{"compound": "Zn2InPN4", "space_group": "Pmn21, #31", "system": "Hg_In, 1 in 4", "method": "SOGGA", "remark": "doubtful: the moment doesn't fit the electron count, so bands are partly filled on this k-mesh", "total spin moment ms of the cell [Bohr magnetons]": 0.721, "largest atomic spin magnetic moment [Bohr magnetons]": 0.089}
{"compound": "CsSbCl6", "space_group": "R-3, #148", "system": "neutral V_Cs, 32-atom cell, from the pure elements", "method": "WC", "remark": "doubtful: it includes the strain energy of another functional's geometry", "energy of formation [eV]": 5.60}